Computed values

Q: What does HSE06 give for cobalt at the titanium position in tetragonal strontium titanate (spin-polarized, total moment 4 μB at charge state -1 and 3 μB at charge state -2) (remark: depends on the cell's size; may include a distortion of the host itself)?
A: The (-1/-2) double acceptor level above the valence band is 1.75 eV and the (-1/-2) double acceptor level below the conduction band is 1.60 eV.